the gas-phase ion-pair formation e⁻ + Ru(allyl)Br(CO)3 → Ru(allyl)Br(CO)2⁻ + CO⁺ + e⁻ was studied in B2GP-PLYP-D3(BJ)//ωB97X-D3(BJ) (remark: not checked against measurements), where its thermochemical threshold Eth(0 K) equals 13.57 eV. the gas-phase reaction Co(acac)2 + H2 → CoH(acac) + Hacac (acac: acetylacetonato) was studied in transition-state theory on ωB97M-V//PBE0-D3(BJ) (remark: not checked against measurements; the saddle lies below the separated products; oxidative addition wasn't searched), where its log10 of the reaction frequency per molecule (s⁻¹) in 100 Pa of co-reactant at 200 °C equals -9.4, its log10 of the reaction frequency per molecule (s⁻¹) in 100 Pa of co-reactant at 300 °C equals -6.9 and its log10 of the reaction frequency per molecule (s⁻¹) in 100 Pa of co-reactant at 400 °C equals -5.2. C impurity at the hcp Ru (11-22)[1-100] symmetric tilt GB (interstitial occupancy, solute areal density of 1.06×10¹⁴ cm⁻²) was studied in r2SCAN, where its shortest C–Ru interatomic distance equals 2.06 Å, its Bader-analysis charge state of the carbon solute (negative = electrons gained) equals -0.85 e and its normal expansion relative to the clean grain boundary equals 0.04 Å. Within rev-vdW-DF2, the Rh(111) surface reaction C2(ad) → 2 C(ad) is found to have a stretched C–C distance of the dissociating bond in the transition state of 2.29 Å, an imaginary frequency of the transition state (magnitude, rigid slab) of 225 cm⁻¹, a transition-state net Bader charge of the adsorbate of -0.63 e and a ZPVE correction to the forward barrier height of -0.03 eV. an isolated pair of neutral Mg and Ir atoms (lowest electronic state found, relative to the separate atoms) was studied in scalar-relativistic PBE0 (remark: not checked against measurements), where its interaction energy ΔE_int at 0.6 Å equals 743.1 eV, its interaction energy ΔE_int at 0.7 Å equals 437.7 eV and its interaction energy ΔE_int at 0.8 Å equals 269.8 eV. An In atom (bonded to 5 O; 3.27 Å from the defect) at interstitial H (charge +1; as a hydroxyl; nearest metals Zn at 2.6 Å, In at 2.8 Å, Zn at 2.8 Å, In at 2.9 Å and Ga at 3.0 Å) in a-InGaZnO (In:Ga:Zn = 5:1:3) was studied in HSE06 on r²SCAN geometries (remark: such values missed their lab check, which had only other elements; a learned potential made the glass; includes a lasting rearrangement of the glass), where its C_Q (e²qQ/h) of ¹¹⁵In equals -156 MHz. Within PBEsol, antipolar orthorhombic (Pbca) ZrO2 with Ba on 6.25% of the cation sites and compensating vacancies on 3.12% of the O sites (stress-free, one quasi-random Zr30Ba2O62 cell) (remark: not checked against measurements) is found to have a smallest pseudocubic lattice constant of 5.023 Å, an intermediate axis length of the pseudocubic unit cell of 5.137 Å and a max(apc, bpc, cpc) of 5.290 Å. Pca2₁ ZrO2 with 6.25% Y on cation sites, compensated by vacancies on 1.56% of O sites ((111)-oriented film at +2% biaxial strain, single Zr30Y2O63 special quasirandom structure) was studied in r2SCAN (remark: not checked against measurements), where its unit-cell edge length a equals 5.336 Å, its lattice constant b equals 5.131 Å and its lattice constant c equals 5.156 Å. lone antimony adatom on suspended monolayer 1H-MoSe2 with one oxygen dopant replacing an Se atom of the upper face was studied in r²SCAN+rVV10 (remark: not checked against measurements; assumes that the spin changes freely), where its Ea for penetration of the sheet from above, from the landing site equals 4.55 eV and its activation energy for passing through the sheet from below, starting from the landing site equals 4.38 eV. Within rev-vdW-DF2//r²SCAN+rVV10, the reaction SiH2(NEt2)2 → SiH2(NEt2)* + NEt2* (SiH2(NEt2)2 = bis(diethylamino)silane) at a full inhibitor layer of (dimethylamino)trimethylsilane (bound by SiMe3(NMe2) → SiC5H14N* + ½ H2; 2.0 per nm²) on bare W(110) (1.48 nm² cell) (remark: not checked against measurements; other bonds change too; the inhibitors move aside, over an unknown barrier) is found to have a reaction energy to the adsorbed products, relative to the separated reactants of -1.34 eV. Within HSE06 on r²SCAN geometries, an O atom (bonded to 1 Ga and 2 Zn; 3.97 Å from the defect) at an O vacancy (charge 0; the missing O was bonded to 4 Zn; nearest metals Zn at 1.5 Å, Zn at 1.8 Å, Zn at 1.9 Å, Zn at 2.8 Å and Zn at 3.3 Å) in a-InGaZnO (In:Ga:Zn = 1:1:4) (remark: such values missed their lab check; a learned potential made the glass) is found to have an oxygen-17 quadrupolar coupling C_Q of 4.48 MHz. Within a collision-limit estimate on PBE0-D3(BJ), the gas-phase reaction [ZnHEt]2 → 2 ZnHEt (remark: not checked against measurements) is found to have a log10 of an upper bound on the high-pressure rate constant in s⁻¹ at 200 °C of 12.9. Within r²SCAN+rVV10, a freestanding Hf0.5Zr0.5O2 membrane with (101) faces and 8 cation layers, derived from the polar oIII polymorph (Pca2_1) (adsorbed NH2⁻/H⁺ pairs at 1 per 37 Å² (anion on the positive face, cation on the negative), alternately stacked Hf and Zr planes, polar direction parallel to c) (remark: not checked against measurements) is found to have a surface energy (mean of both faces, relative to the crystal and free NH3 at 0 K) of 1.61 J/m2, a ΔE vs. bulk m-phase (P21/c) and free NH3 at 0 K of 501.2 meV per cation, an energy of the parent bulk crystal relative to the bulk monoclinic (P21/c) phase of 38.7 meV per cation and an E_ads per charge pair put on the faces of the bare film by taking up NH3 (negative if favourable) of -2.740 eV. Within r²SCAN+rVV10, the band of the rock of NH2 bonded to Si (the 3rd highest in wavenumber of 3 such; one mode per cell) at the reacting site after the step N-H* + Hf(NMe2)4 → N-Hf(NMe2)3* + HNMe2 on NH2/NH-terminated β-Si3N4(0001) (6.0 NH2 nm⁻², 6.0 NH nm⁻²) (supercell cross-section 1.5 nm²) (remark: such values missed their lab check in r2SCAN+rVV10; the product may have lower forms; less sure, as it couples to atoms that were held) is found to have a harmonic vibrational wavenumber ν̃ of 803 cm⁻¹ and a harmonic frequency of the deuterated isotopologue (D replacing H) of 608 cm⁻¹. One He atom in fluorine-doped silicate glass (SiOF) with 7 at% F (Si36F8O68 supercell) (at the bottleneck of one simulation cell, within a ring of 7 Si and 7 O, centered 2.1 Å from the nearest atom of the unperturbed glass, shortest contact He···O 2.37 Å) was studied in transition-state theory on r²SCAN+rVV10 (remark: not checked against measurements; the glass is a bond-switching model; uncertain by an order of magnitude or more; a real film may be far more permeable), where its decimal logarithm of the permeability P (mol m⁻¹ s⁻¹ Pa⁻¹) of that simulation cell in the dilute-gas limit at 25 °C equals -16.3, its decimal logarithm of the permeability P (mol m⁻¹ s⁻¹ Pa⁻¹) of that simulation cell in the dilute-gas limit at 200 °C equals -15.1, its decimal logarithm of the permeability P (mol m⁻¹ s⁻¹ Pa⁻¹) of that simulation cell in the dilute-gas limit at 400 °C equals -14.5 and its decimal logarithm of the permeability P (mol m⁻¹ s⁻¹ Pa⁻¹) of that simulation cell in the dilute-gas limit at 900 °C equals -13.8. Within LC-ωPBE-D3(BJ)/SMD//B3LYP-D4, the aqueous cleavage of the Si-H bond of Si(GeH3)2(OH)-H (a cluster model of SiGe) by HF2⁻ (3 further explicit waters, etchant at 1 mol/L, associative path) (remark: this method missed its lab check) is found to have an overall free-energy barrier ΔG‡ (25 °C, largest climb from the reactants or any earlier minimum) of 78.8 kJ mol⁻¹ and a log10 of the Eyring rate constant per bond (s⁻¹) at 25 °C and 1 M etchant of -1.0. Within RPBE on r²SCAN geometries, amorphous Ti42Si8N50 with one added Ta atom (largest interstitial voids as initial sites, relaxed, arithmetic mean over sites) (remark: not checked against measurements; a learned potential made the glass) is found to have a solution energy relative to bulk Ta of 0.01 eV. A Ga atom (bonded to 6 O at 1.89 to 2.12 Å) in a-InGaZnO (In:Ga:Zn = 1:1:2) (no defects, quench #6) was studied in r2SCAN (remark: such values missed their lab check; a learned potential made the glass), where its C_Q(⁷¹Ga) equals 11.5 MHz and its quadrupole asymmetry parameter η equals 0.56. Within rev-vdW-DF2, gaseous Rh(cod)(C5H6B) (C5H6B has SMILES B1C=CC=C[CH-]1) (from the crystal with space group P21/c, 4 formula units per primitive cell, an ordered model of a disordered crystal) (remark: the crystal's bond lengths may be wrong, to judge by measurements) is found to have a total dipole moment μ_tot of 2.88 D, a d_avg(Rh–B) of 2.364 Å and a d_avg(Rh–C) of 2.228 Å. Within r²SCAN on HSE06 geometries, the N interstitial (N(i)) in InGaZnO4 (space group P2/m, #10) (Ga and Zn ordered in rows, charge +1, spin 1, about Cs symmetry, nucleus: O with 1 Ga at 1.93 Å and 3 In at 2.19 to 2.23 Å, 2.66 Å from the atom with the most spin) (remark: this charge is never the stable one) is found to have an e²qQ/h for ¹⁷O of 0.98 MHz and a Voronoi spin population of the atom of 0.039 electrons. Within transition-state theory on r²SCAN+rVV10, the reaction Hf-O + H2O → Hf-OH + H-O of one molecule with one Hf-O bond in HfO2 in the amorphous state (one site selected for a low-lying transition state and product, d(Hf–O) = 1.92 Å, ∠Hf–O–Hf = 113°, attacked Hf with 7 O neighbors, leaving O with 2 Hf) (remark: not checked against measurements; a learned potential made the glass; other bonds change too; the attacked bond doesn't fully break; no tunnelling or back reaction) is found to have a log10 of the pre-exponential factor in s⁻¹ at 25 °C, including the zero-point contribution of 14.6, a log10 of the pre-exponential factor in s⁻¹ at 400 °C, including the zero-point contribution of 13.7 and a log10 of the pre-exponential factor in s⁻¹ at 900 °C, including the zero-point contribution of 13.4. The ligand transfer O* + Hacac → O-H* + acac*, which hands acac to a top Zr atom (originally bonded to 6 O) on bare monoclinic ZrO2(-111) (1.33 nm² cell) was studied in r²SCAN+rVV10 (remark: not checked against measurements), where its E_ads of the reactant prior to reaction (more negative = stronger binding) equals -1.67 eV, its product energy with respect to the separated reactants equals -2.43 eV and its reaction energy (from the separated reactants to the product, in the surface's lowest form found) equals -2.66 eV. Within transition-state theory on rev-vdW-DF2//r²SCAN+rVV10, the reaction N2H4 → NHNH2* + H* (dissociative adsorption) on bare Si(100), with buckled dimers (p(2×2)) (slab area 1.18 nm² per cell) (remark: r2SCAN+rVV10 missed its lab check on barriers) is found to have a log10 k for the surface reaction of the adsorbed reactant (k in s⁻¹, 100 °C) of 4.9, a log10 k for the surface reaction of the adsorbed reactant (k in s⁻¹, 200 °C) of 6.5, a log10 k for the surface reaction of the adsorbed reactant (k in s⁻¹, 300 °C) of 7.6 and a log10 k for the surface reaction of the adsorbed reactant (k in s⁻¹, 400 °C) of 8.3. Tetrakis(dimethylamido)hafnium adsorbed on a full inhibitor layer of 1,3-diisopropylimidazol-2-ylidene (bound by IiPr + H* → C9H17N2*; 0.7 per nm²) on amorphous SiO2 with 4.1 OH per nm² (1.45 nm² cell) was studied in ωB97M-V//r²SCAN+rVV10 (remark: not checked against measurements; includes a rearrangement of the surface; one patch of a glass that a learned potential made; the slab has a lower form), where its molecular adsorption energy (negative if bound) equals -1.55 eV.